DFT results

Hf2V3Pt [R-3m], -0.75% uniaxial strain along [0001] | PET-OMAD-S (machine-learned potential) | energy relative to the unstrained cell: 0.557 meV/atom | uniaxial stress, positive in tension: -1.489 GPa
Sn3N4 [Pnma], on the lattice of Zr3N4 | DFT (PBEsol) | calculated smallest direct gap: 0.545 eV [experiment: unstrained Sn3N4 (γ, spinel, Fd-3m): band gap 1.55 eV]